At the B2GP-PLYP-D3(BJ)//ωB97X-D3(BJ) level, the gas-phase dissociative ionization e⁻ + MoO(OMe) → Mo(OMe) + O⁺ + 2 e⁻ (remark: not checked against measurements) shows a 0 K thermochemical limit for the reaction of 20.61 eV.